Q: What does binary-encounter-Bethe (BEB) theory on G0W0 levels//ωB97X-D3(BJ) give for gaseous RhCp (name: (cyclopentadienyl)rhodium) (remark: not checked against measurements)?
A: The total electron ionization cross section at 50 eV is 20.1 Å², the total electron ionization cross section at 70 eV is 20.8 Å², the total electron ionization cross section at 100 eV is 20.1 Å², the total electron ionization cross section at 200 eV is 15.9 Å², the total electron ionization cross section at 500 eV is 9.34 Å² and the total electron ionization cross section at 1000 eV is 5.67 Å².

Q: What does HSE06 give for a Si vacancy near the interface of SiO2 on 4H-SiC(1-100) (3.7 Å into the 4H-SiC from interface 1, at a site bonded to 4 C) (remark: one site in one model; the defect moves or rebonds away from this site; this method missed its lab check)?
A: The (+2/+1) charge transition level above the VBM of 4H-SiC is 1.19 eV, the EC − ε(+2/+1) of 4H-SiC is 1.94 eV, the E(+2/+1) − EV, with EV of amorphous SiO2 is 3.35 eV, the (+2/+1) charge transition level below the CBM of amorphous SiO2 is 4.12 eV, the (+1/0) charge transition level above the VBM of 4H-SiC is 1.97 eV and the EC − ε(+1/0) of 4H-SiC is 1.16 eV.

Q: What does PBEsol on r²SCAN+rVV10 geometries give for a free-standing (0001) film of 6 cation layers cut from hexagonal (P-3m1) La2O3 (indexed on a 3.9 × 3.9 × 6.1 Å cell, 2×2 cell, bare, doped with 1 Si for La and 1 N for O per 53 Å² cell, dopants in the middle layers) (remark: not checked against measurements)?
A: The solution energy (taking up α-cristobalite and NH3 and giving off hexagonal La2O3 and H2O) is 3.157 eV per Si and the absolute change in vacuum-level offset upon doping is 0.26 eV.

Q: What does r2SCAN give for an O atom (bonded to 3 Ga; 2.88 Å from the defect) at an O vacancy with one H 4.0 Å away (charge +1; as H on metal; the missing O was bonded to 3 Ga; the metals nearest to the vacant site are Ga at 1.7 Å, Ga at 2.1 Å, Ga at 2.4 Å, Ga at 3.0 Å and Ga at 3.4 Å) in amorphous gallium zinc oxide with an atomic Ga:Zn ratio of 5:1 (remark: not checked against measurements; a learned potential made the glass; includes a lasting rearrangement of the glass; without the cell's charged background, about 0.2 eV higher per unit of positive charge; with the core hole its sign may differ)?
A: The initial-state oxygen 1s core-electron binding energy minus its mean value in the film without defects is 0.03 eV and the initial-state O 1s core-level shift (CLS) from the same atom's binding energy in the pristine structure is 0.09 eV.

Q: What does r²SCAN on HSE06 geometries give for Al on the Ge site next to Hf on the Ge site (AlGe–HfGe) in alpha-quartz germanium dioxide [P3121] (charge 0, spin 1/2, about C1 symmetry, nucleus: Hf with 4 O at 1.91 to 2.03 Å, part of the defect, 2.03 Å from the atom with the most spin) (remark: HSE06, which gave the structure, may spread the hole too far)?
A: The N↑ − N↓ in the atom's Voronoi cell is -0.007 electrons.

Q: What does r²SCAN+rVV10 give for a vacant O site near the interface of orthorhombic-phase Hf0.5Zr0.5O2(100) on amorphous Al2O3 (0.8 Å into the orthorhombic Hf0.5Zr0.5O2 from interface 1, total charge 0, reaction: the O vacancy + H2 → 2 H on its cations) (remark: one path at one site in one model; the bonds that change differ from those named; a carrier stays in the bands, so the reacting atoms have another charge; not checked against measurements)?
A: The energy of the transition state relative to the final state is 0.56 eV.

Task: estimate the HSE06 on r²SCAN geometries result for an O atom (bonded to 1 In and 2 Ga; 2.84 Å from the defect) at an O vacancy with one H 2.6 Å away (charge -1; as H on metal; the missing O was bonded to 2 In and 1 Zn; the metals nearest to the vacant site are In at 1.5 Å, In at 1.9 Å, Zn at 3.3 Å, Zn at 3.4 Å and Zn at 3.5 Å) in amorphous InGaZnO4 of low density (5.53 g/cm³) (remark: such values missed their lab check; a learned potential made the glass; the structure isn't a minimum in HSE06; metals trap two of the electrons, and in HSE06 such forms are almost never as stable as charge +1).
Answer: ¹⁷O quadrupolar coupling constant C_Q 5.69 MHz

Task: estimate the r²SCAN+rVV10 result for the band of the symmetric C-H stretch of CH3 bonded to N (3 modes per cell) at the reacting site after the step Ta(NMe2)5 → Ta(NMe2)4* + NMe2* on clean (0001) surface of ruthenium (slab model with a cell area of 1.0 nm²) (remark: not checked against measurements; the product may have lower forms).
Answer: IR intensity per cell with the field normal to the surface 170 km/mol

Q: What does RPBE//rev-vdW-DF2 give for the reaction Ti(N(CH3)2)3Cp(g) + 2 SiH2Cl2(g) → TiSi2(s) + CpH(g) + 3 CH3NCH2(g) + H2(g) + 4 HCl(g) (remark: this method missed its lab check, putting depositions too far uphill)?
A: The reaction energy (electronic) is 5.91 eV, the ΔG_rxn (200 °C, each gas at 1 bar) is 1.34 eV, the ΔG_rxn (300 °C, each gas at 1 bar) is 0.51 eV and the ΔG_rxn (400 °C, each gas at 1 bar) is -0.33 eV.

Task: estimate the LC-ωPBE-D3(BJ)/SMD//B3LYP-D4 result for B-O bond cleavage in the borosilicate glass cluster model B(OH)F-OSi(OH)3 by two HF molecules in aqueous solution (1 M pre-complexed etchant, +3 explicit H2O, associative route) (remark: this method missed its lab check; rough, as its top isn't a saddle; a lower path may exist).
Answer: activation free energy at 25 °C (largest rise from the reactants or any earlier minimum) 47.5 kJ mol⁻¹ and log10 of the per-bond transition state theory rate in s⁻¹ at 25 °C with 1 M preformed etchant complex 4.5

Task: estimate the r2SCAN result for oxygen vacancy with incorporated hydrogen near the interface between amorphous SiO2 and the amorphous InGaZnO4 beneath it (1.5 Å into the a-SiO2 from interface 2) (remark: one site in one model; includes a wider rearrangement of the stack; an unsure charge correction; the passivant doesn't stay bonded at the defect; not checked against measurements).
Answer: EB, positive when bound, relative to interstitial H 4.1 Å deep in amorphous SiO2, EF = E_VBM of amorphous InGaZnO4 0.97 eV and Eb (positive if bound) vs. interstitial H 4.1 Å into amorphous SiO2, EF at the conduction band minimum of amorphous InGaZnO4 0.97 eV

Task: estimate the HSE06 ΔSCF on r²SCAN+rVV10 geometries result for a B atom (bonded to 4 H and B; 1.5 Å above the adsorbate-free surface's top heavy atom) of intact adsorbed B2H6 on clean (001)-oriented monoclinic HfO2 surface (adsorption density 0.95 nm⁻²) (remark: not checked against measurements; the surface is metastable, as it has a lower form; at best metastable, as a reacted form is lower; a bond of the surface opens).
Answer: B 1s CLS vs. the B site with 4 H and one B as bonded neighbors in gas-phase B2H6 0.08 eV

Q: What does r2SCAN give for Br trapped at a vacancy of C in TaC [Fm-3m] (Br next to 6 Ta and 12 C)?
A: The Br vibrational energy ħω (lowest of three modes, frozen host lattice) is 30 meV, the energy quantum of the second-highest of the three localised bromine vibrations with the host held fixed is 30 meV and the highest vibrational mode energy ħω of Br (host atoms fixed) is 30 meV.

Task: estimate the r²SCAN on r²SCAN+rVV10 geometries result for a surface Ga atom (bonded to 3 N, and to I of the adsorbate; 0.2 Å below the adsorbate-free surface's top heavy atom; one of 2 alike) beside intact adsorbed SiH2I2 on bare GaN(10-10) (coverage 1.01 per nm²) (remark: at best metastable, as a reacted form is lower).
Answer: Ga Bader charge (ground state) 1.50 e and Bader charge of Ga with the core hole (hole charge included) 1.74 e

Task: estimate the result of a mean-field microkinetic model on RPBE//rev-vdW-DF2 (worse than guessing on published processes) for plasma-free ALD of W metal on W(110) with WF6 and cyclohexa-1,3-diene (doses: 10 Pa for 2 s then 100 Pa for 10 s, with 5 s purges, chd: 1,3-cyclohexadiene) (remark: this model missed its lab check; no growth of W, with solid WC favoured; that may be false, as this functional puts deposition too far uphill).
Answer: net W gain per ALD cycle at a substrate temperature of 300 °C 0.011 atoms/nm²

Task: estimate the r²SCAN ΔSCF on r²SCAN+rVV10 geometries result for an O atom (bonded to C; O-C 1.14 Å) of intact adsorbed Mo(CO)6 on bare hexagonal La2O3(0001) surface (adsorption density 0.83 nm⁻²) (remark: its lab check passed, but had no case like this; the substrate's O line converged slowly; a bond of the surface opens).
Answer: initial-state term of ΔEB(O 1s) relative to the substrate line 3.84 eV

Task: estimate the DD-RSH-CAM result for Fe on In's site in InAl3As4 [P-43m] (an ordered alloy) (remark: this method missed its lab check on levels).
Answer: emission FWHM at 300 K for electron capture in charge state 0 0.22 eV

Q: What does transition-state theory with Eckart tunneling on PW6B95-D3(BJ)//ωB97X-D3(BJ) give for the protonolysis reaction SiH2IOH(g) + H2O(g) → SiH2(OH)2(g) + HI(g) (remark: the same calculation in ωB97M-V missed its lab check on rates)?
A: The log10 of the bimolecular rate constant in cm³/(molecule·s) at 100 °C (high-pressure limit) is -20.7, the log10 of the bimolecular rate constant in cm³/(molecule·s) at 200 °C (high-pressure limit) is -19.2, the log10 of the bimolecular rate constant in cm³/(molecule·s) at 300 °C (high-pressure limit) is -18.3 and the log10 of the bimolecular rate constant in cm³/(molecule·s) at 400 °C (high-pressure limit) is -17.6.

Task: estimate the DD-PBE0 on HSE06 geometries result for B on the Al site next to C on the N site (BAl–CN) in wurtzite aluminum nitride (charge +2, spin 1/2, about Cs symmetry, nucleus: Al with 4 N at 1.88 to 1.93 Å, 4.97 Å from the atom with the most spin, mean of 2 alike) (remark: the sign means little, as η is near 1).
Answer: ²⁷Al quadrupolar coupling constant 2.38 MHz

Q: What does RPBE//rev-vdW-DF2 give for the decomposition of surface-bound SiH3F to surface-bound SiH2F and H on Si-terminated ZrSi2(021) (c < a < b) (remark: the barrier may be too low, as DFT didn't follow the whole path)?
A: The ETS − EIS, with the adsorbed reactant as initial state is 0.28 eV and the ETS − E(gas-phase reactant) is 0.28 eV.

Task: estimate the optB88-vdW//rev-vdW-DF2 result for SiClF* dissociation to SiCl* + F* over Si-terminated HfSi(210) (lattice constants b < c < a) (remark: not checked against measurements).
Answer: ΔEr (each adsorbed species calculated separately) -0.29 eV

Task: estimate the LAK on r²SCAN geometries result for an O atom (bonded to 3 Ga at 1.81 to 1.89 Å) in amorphous In-Ga-Zn oxide (In:Ga:Zn = 1:3:2) (defect-free, quenched sample 6) (remark: such values missed their lab check; a learned potential made the glass).
Answer: ¹⁷O quadrupolar coupling constant C_Q 5.45 MHz

Task: estimate the PW6B95-D3(BJ)//ωB97X-D3(BJ) result for the gas-phase ligand exchange Mo(C2H5)Cl3 + Zn(C2H5)2 → Mo(C2H5)2Cl2 + Zn(C2H5)Cl (remark: not checked against measurements).
Answer: activation enthalpy ΔH‡ at 298 K for the triplet pathway from isolated reactants -5.7 kJ mol⁻¹

Q: What does RPBE//rev-vdW-DF2 give for the reaction Si3H8* → SiH3SiHSiH3* + H* on Si-terminated NbSi2(10-12) precovered with 7.8 CH3 per nm² (1.53 nm² cell) (remark: the barrier may be too high, as the path starts above the reactants' lowest state; the surface itself rearranges; the layer rearranges into a higher form than its reference, and a lower one may exist; may include a further rebuilding of the surface)?
A: The ETS − E(gas-phase reactant) is 2.52 eV.

Q: What does HSE06 on r²SCAN geometries give for GaSb (F-43m) with C on 6.25% of the Ga sites (1.1×10²¹ cm⁻³) (periodic array of neutral dopants, at the undoped r2SCAN+rVV10 lattice, no spin-orbit coupling) (remark: not checked against measurements; unreliable, as the coarse k-mesh may polarize the carriers falsely; its carriers are neither clearly free nor bound)?
A: The total magnetization per dopant atom is 0.50 μB, the magnetic moment of the carbon atom is 0.05 μB and the spin magnetic moment on the atoms coordinating C is 0.16 μB.

Q: What does HSE06-D3(BJ)//r²SCAN+rVV10 give for the etch step (*N)2(*NH)SiF + H2O(g) → (*N)(*NH)SiF(OH) + *NH (H2O breaking the Si-N back bond (to *N)) on (0001)-oriented β-Si3N4 capped with F and NH at respective areal densities of 6.0 and 6.0 per nm² (lateral cell size: 1.50 nm²) (remark: r2SCAN+rVV10 missed its lab check on barriers)?
A: The E_act (adsorbed reactants → TS) is 1.83 eV, the saddle-point energy relative to the separated-reactant asymptote is 1.44 eV and the backward activation energy Ea,b is 0.66 eV.

Task: estimate the r2SCAN result for an O atom (bonded to 1 In and 2 Ga; 3.00 Å from the defect) at an O vacancy holding one H (charge -1; as H on metal; the missing O was bonded to 2 In and 1 Ga; nearest metals Ga at 2.0 Å, In at 2.4 Å, In at 2.4 Å, Zn at 3.1 Å and Ga at 3.1 Å) in amorphous oxide with a metal composition of In:Ga:Zn = 2:1:3 (remark: not checked against measurements; a learned potential made the glass; it may ionize in a larger cell; metals trap two of the electrons, and in HSE06 such forms are almost never as stable as charge +1; includes a lasting rearrangement of the glass; without the cell's charged background, about 0.2 eV higher per unit of positive charge; with the core hole its sign may differ).
Answer: initial-state oxygen 1s core-electron binding energy minus its mean value in the film without defects 0.15 eV and initial-state O 1s core-level shift (CLS) from the same atom's binding energy in the pristine structure 0.09 eV

Q: What does PBEsol ΔSCF on r²SCAN+rVV10 geometries give for a surface O atom (bonded to H and Ti, and to Ti of the adsorbate; donating an H bond to O; 0.1 Å above the adsorbate-free surface's top heavy atom) beside the adsorbed product of the step O-TiI3* + H2O → O-TiI2(OH)* + HI (earlier: TiI4 binds at O-H and loses I as HI) on TiO2(001) (anatase, hydroxylated, terminal OH at 4.7 nm⁻²) (adsorption density 0.78 nm⁻²) (remark: its lab check passed, but had no case like this; the real surface's full reconstruction is left out; the product may have lower forms)?
A: The O 1s BE (vs. E_vac of the adsorbate-free surface, one-point calibration to experiment) is 536.46 eV and the binding energy offset of the oxygen 1s photoemission peak from the substrate's own peak is 0.77 eV.

Q: What does harmonic transition-state theory on optB88-vdW//rev-vdW-DF2 give for CH3CH2OH* → CH3CH2O* + H* on acac-precovered Ir(111) (3.1 acac/nm²) (1.61 nm² cell, acac: acetylacetonate) (remark: the same calculation in rev-vdW-DF2 missed its lab check on clean surfaces' barriers; the layer has a lower arrangement that the search missed; the layer rearranges into a lower form than its reference; the search may have missed a lower arrangement of the layer; any barrier to entering the layer is left out)?
A: The decadic logarithm of the reactive sticking coefficient at 300 °C in the absence of blocking by the layer is -6.5.

Q: What does r2SCAN give for an In atom (bonded to 5 O; 3.65 Å from the defect) at an O vacancy with one H 2.4 Å away (charge -1; as H on metal; the missing O was bonded to 2 In, 1 Ga and 1 Zn; the metals nearest to the vacant site are In at 1.7 Å, Ga at 1.9 Å, Zn at 2.3 Å, In at 2.6 Å and Zn at 3.4 Å) in amorphous oxide with a metal composition of In:Ga:Zn = 1:3:6 (remark: such values missed their lab check, which had only other elements; a learned potential made the glass; it may ionize in a larger cell; metals trap two of the electrons, and in HSE06 such forms are almost never as stable as charge +1)?
A: The ¹¹⁵In nuclear quadrupole coupling constant (C_Q) is 247 MHz and the asymmetry parameter of the nuclear quadrupole interaction is 0.40.

Q: What does r2SCAN give for Bi on the Ga site (BiGa) in ZB gallium arsenide (q = +2) (remark: such values missed their lab check, which had only other elements; one k-point can split like atoms by about 0.3 eV)?
A: The mean initial-state Ga 2p binding energy shift of 11 atoms at 4.1 Å from the defect centre, relative to the pristine crystal is 0.49 eV.

Task: estimate the ωB97M-V/SMD//B3LYP-D4 result for the third transition state in the aqueous cleavage of the Si-B bond of SiH2(OH)-BH3⁻ (a cluster model of boron-doped silicon) by F⁻ with NH4⁺ (3 further explicit waters, etchant at 1 mol/L, its parts already together, direct path with no adduct; at this point: Si-F forms and Si-B breaks).
Answer: Si-B Wiberg bond order (bond to the leaving group) 0.20, net atomic charge of the silicon centre from intrinsic atomic orbitals 1.24 e, leaving B atom charge (IAO) -0.35 e and Si-F WBO (bond being formed) 0.11